{"formula": "Nb2VN3", "sg": "Immm, orthorhombic", "xc": "revPBE", "electronic density of states near the Fermi level (within about 0.2 eV) [states/eV per atom]": 0.554, "spin polarisation near the Fermi level [%]": 28.60, "largest atomic spin magnetic moment [μB]": 1.290}
{"formula": "Sn2SSe3", "case": "sheet", "xc": "DFT-r2SCAN", "remark": "doubtful", "conduction band minimum below the vacuum level [eV]": 5.21}
{"formula": "CaZrPd4Bi2", "sg": "R-3m, rhombohedral", "case": "+1.5% biaxial strain in the (0001) plane, other dimensions held", "xc": "DFT-PBE", "electronic density of states near the Fermi level (within about 0.2 eV) [states/eV per atom]": 0.262}
{"formula": "TiMo", "sg": "Cmmm, orthorhombic", "xc": "DFT-PBEsol", "atomic volume [Å³ per atom]": 15.4}
{"formula": "Mn2Cr2Ta2O9", "sg": "C2/c", "xc": "DFT-r2SCAN", "total magnetic moment per atom [μB/atom]": 1.20}
{"formula": "InGaAlN3", "sg": "Imm2, orthorhombic", "xc": "DFT-PBE", "hole eff. mass (directional harmonic avg.) [m0]": 0.563}
{"formula": "AuCuSn2", "sg": "Imm2", "xc": "DFT-PBEsol", "electronic density of states near the Fermi level (within about 0.2 eV) [states/eV per atom]": 0.310}
{"formula": "Ca2OCl2", "sg": "Cmmm", "xc": "SevenNet-0+D3(BJ) (machine-learned potential)", "atomic volume [Å³ per atom]": 20.0}
{"formula": "TaMoSe4", "sg": "Pmmn, orthorhombic", "case": "+1.5% biaxial strain in the (010) plane", "xc": "PBE+D3(BJ)", "unit-cell parameter a [angstrom]": 3.403, "length of lattice vector b [angstrom]": 12.48, "c-axis lattice parameter [angstrom]": 5.907, "density [g/cc]": 7.850, "⟨d_NN⟩ [angstrom]": 2.560, "shortest Mo–X distance (X in the first shell) [angstrom]": 2.555}
{"formula": "silver bismuth sulphide", "sg": "R-3m, rhombohedral", "case": "+1.2% uniaxial strain along [11-20]", "xc": "HSE06@PBE", "calculated direct gap E_g,dir [eV]": 1.658}
{"formula": "Mg2Cd2Se3Te", "sg": "Cm, monoclinic", "case": "+2.4% biaxial strain in the (001) plane", "xc": "PBE+D3(BJ)", "atomic volume [Å³ per atom]": 29.0}
{"formula": "Sn5Ge", "sg": "Cm, monoclinic", "case": "+3.6% biaxial strain in the (010) plane", "xc": "DFT-PBE", "total energy per atom referenced to zero strain [meV per atom]": 16.69, "mean in-plane stress σ_∥ (positive = tensile) [GPa]": 1.991}